- short-circuited Pt(001)/BaTiO3(001)/Pt(001) capacitor with a tetragonal P4mm film, 17 cation planes thick, ending in BaO, fcc Pt strained to fit the film, abrupt single-domain model, with Sr in place of all the outermost cations at its top interface, polarized toward the top interface, at the interface that the polarization points toward: r2SCAN+rVV10 (remark: not checked against measurements) Sr(film)–Pt(electrode) contacts per unit interface area 6.4 per nm², shortest Sr(film)–Pt(electrode) distance 2.97 angstrom, mean interfacial bond length between film Sr and electrode Pt 2.97 angstrom